Calculated properties

Formula & Space group & Theory & Result \\
\hline
Ag$_{2}$O$_{3}$ & Fdd2 & at 0 K, r2SCAN & maximum clamped Pockels coefficient r^S 4.25 pm/V; clamped n³r/ε in the optimal direction (ε parallel to the applied field) 11.31 pm/V; max. n³r^S 112.3 pm/V \\
Cd(SH)Br & P6$_{3}$mc & at 0 K, r2SCAN+rVV10 & maximum clamped Pockels coefficient r^S 3.84 pm/V; max. n³r^S 26.8 pm/V; clamped n³r/ε in the optimal direction (ε parallel to the applied field) 5.14 pm/V \\
chalcopyrite CdSiAs2 & I-42d & at 0 K, r2SCAN+rVV10 & maximum clamped Pockels coefficient r^S 4.17 pm/V; maximum clamped electro-optic figure of merit n³r 158.1 pm/V; max. n³r^S/ε (ε parallel to the field) 11.64 pm/V \\
AuAsS & Pca2$_{1}$ & at 0 K, r2SCAN+rVV10 & maximum clamped Pockels coefficient r^S 2.95 pm/V; max. n³r^S 219.3 pm/V; clamped n³r/ε in the optimal direction (ε parallel to the applied field) 10.65 pm/V \\
InAsO$_{3}$ & R3m & at 0 K, r2SCAN+rVV10 & maximum clamped Pockels coefficient r^S 2.66 pm/V; max. n³r^S 16.7 pm/V; clamped n³r/ε in the optimal direction (ε parallel to the applied field) 2.71 pm/V \\
CaMg$_{3}$GeN$_{4}$ & Cm & at 0 K, r2SCAN & maximum clamped Pockels coefficient r^S 4.90 pm/V; clamped n³r/ε in the optimal direction (ε parallel to the applied field) 3.58 pm/V; max. n³r^S 55.5 pm/V \\
K$_{6}$PbSe$_{4}$ & P6$_{3}$mc & at 0 K, r2SCAN+rVV10 & maximum clamped Pockels coefficient r^S 1.94 pm/V; maximum clamped electro-optic figure of merit n³r 15.4 pm/V; max. n³r^S/ε (ε parallel to the field) 1.86 pm/V \\
ZnBeTe$_{2}$ & P$\bar{4}$m2 & at 0 K, r2SCAN & maximum clamped Pockels coefficient r^S 1.89 pm/V; max. n³r^S/ε (ε parallel to the field) 3.99 pm/V; maximum clamped electro-optic figure of merit n³r 37.8 pm/V \\
Be$_{2}$PN$_{3}$ & Cmc2$_{1}$ & at 0 K, r2SCAN & maximum clamped Pockels coefficient r^S 0.81 pm/V; max. n³r^S/ε (ε parallel to the field) 0.81 pm/V; maximum clamped electro-optic figure of merit n³r 7.64 pm/V \\
sphalerite ZnTe & - & at 0 K, r2SCAN & maximum clamped Pockels coefficient r^S 4.46 pm/V; max. n³r^S 98.0 pm/V; max. n³r^S/ε (ε parallel to the field) 9.33 pm/V \\
Cd$_{4}$ZnS$_{5}$ & R3m & at 0 K, r2SCAN & maximum clamped Pockels coefficient r^S 3.67 pm/V; max. n³r^S/ε (ε parallel to the field) 5.40 pm/V; maximum clamped electro-optic figure of merit n³r 48.1 pm/V \\
Ti2Sn3O10 & Cmm2 & at 0 K, r2SCAN & maximum clamped Pockels coefficient r^S 4.93 pm/V; clamped n³r/ε in the optimal direction (ε parallel to the applied field) 0.60 pm/V; max. n³r^S 56.2 pm/V \\
LiBa$_{3}$Ti$_{5}$Ta$_{3}$O$_{21}$ & Cmc2$_{1}$ & at 0 K, LDA & maximum clamped Pockels coefficient r^S 2.55 pm/V; max. n³r^S 33.6 pm/V; max. n³r^S/ε (ε parallel to the field) 0.82 pm/V \\
Li2Ga2GeS6 & Fdd2 & at 0 K, r2SCAN & maximum clamped Pockels coefficient r^S 2.35 pm/V; max. n³r^S/ε (ε parallel to the field) 2.49 pm/V; maximum clamped electro-optic figure of merit n³r 23.2 pm/V \\
CdZn$_{2}$Te$_{3}$ & Cc & at 0 K, r2SCAN+rVV10 & maximum clamped Pockels coefficient r^S 4.90 pm/V; maximum clamped electro-optic figure of merit n³r 105.9 pm/V; max. n³r^S/ε (ε parallel to the field) 10.11 pm/V \\
delta-GaSe & - & at 0 K, r2SCAN+rVV10 & maximum clamped Pockels coefficient r^S 0.16 pm/V; max. n³r^S 2.3 pm/V; clamped n³r/ε in the optimal direction (ε parallel to the applied field) 0.348 pm/V \\
MgZn$_{4}$Te$_{5}$ & I$\bar{4}$ & at 0 K, r2SCAN & maximum clamped Pockels coefficient r^S 4.07 pm/V; maximum clamped electro-optic figure of merit n³r 77.7 pm/V; max. n³r^S/ε (ε parallel to the field) 7.92 pm/V \\
Ag$_{2}$SiO$_{3}$ & P2$_{1}$2$_{1}$2$_{1}$ & at 0 K, r2SCAN & maximum clamped Pockels coefficient r^S 0.32 pm/V; clamped n³r/ε in the optimal direction (ε parallel to the applied field) 0.32 pm/V; max. n³r^S 2.8 pm/V \\